Calculated properties

Task: estimate the DFT (LDA) result for trigonal CoCu$_2$Al$_3$ in P3m1.
Answer: net spin moment 0.07 Bohr magnetons per atom